1. BiSO3F (P21/m): SevenNet-l3i5 (machine-learned potential) lowest zone-centre optic mode frequency (negative when imaginary) 35.78 1/cm
2. InAl3As3Bi (No. 156): GFN1-xTB (tight binding) volume per atom 26.1 Å³ per atom
3. MgLu2O4 (No. 227): PET-OMat-S+D3(BJ) (machine-learned potential) volume per atom 13.4 Å³ per atom
4. Lu2Sn2O7 (No. 12): r2SCAN formation energy from the elements -2.65 eV/atom